DFT results

## tetragonal (P42/nmc) HfO2 with Tm on 6.25% of the cation sites and compensating vacancies on 1.56% of the O sites, stress-free, one quasi-random Hf30Tm2O63 cell
r2SCAN+rVV10 results
Tm effective coordination number: 7.7
average bond length l_av of Tm: 2.297 angstrom
Hf effective coordination number: 6.7
average bond length l_av of Hf: 2.142 angstrom
O effective coordination number: 3.4
average bond length l_av of O: 2.150 angstrom